First-principles data

r²SCAN shifted to the HSE06 gap predicts that the barium titanium niobium oxide Ba8Ti3Nb4O24 (P3m1) has a RI at 589 nm (polarization ⊥ c) of 2.23 and a RI at 589 nm (along c) of 2.19.
r²SCAN+rVV10 gives TlI (Cmcm) an energy separation between the two highest valence bands of 0.00 eV.
DFT (r2SCAN) gives the cobalt tin sulfide CoSnS (P21/c) a principal component of the electric field gradient at the cobalt site of -4.98 ×10²¹ V/m², an EFG asymmetry (Co) of 0.29, a magnitude of C_Q(Co) of 50.6 MHz, a highest nuclear quadrupole resonance frequency of cobalt of 10.7 MHz, a principal component of the electric field gradient at the tin site of 19.5 ×10²¹ V/m² and an EFG asymmetry (Sn) of 0.64.
r²SCAN+rVV10 predicts that intermetallic SrGaBi (Pnma) has a DOS at the Fermi level of 0.079 per eV per atom.
DFT (r2SCAN) predicts that intermetallic Ca5InGa4 (P4/mmm) (remark: metallic, and in good metals electrons carry most of the heat) has a B/G of 1.48, a longitudinal wave speed c_L of 4.45 km s⁻¹, a shear-wave speed c_s of 2.66 km s⁻¹, a mean sound speed of 2.94 km s⁻¹, a θ_D of 299 K and a minimum lattice thermal conductivity κ_min of 0.63 W m-1 K-1.
DFT (r2SCAN) gives intermetallic Sr2Zn2Sn (C2/m) an interband imaginary permittivity ε″ at 3 eV of 12 and an interband imaginary permittivity ε″ at 5 eV of 4.0.
DFT (r2SCAN) gives O12 Te4 V1 (P1) an abs(m_spin) on V (SOC) of 0.70 μB.
r²SCAN+rVV10 predicts that La4PdTe3 (Cmmm) has a DOS at the Fermi level of 0.64 per eV per atom.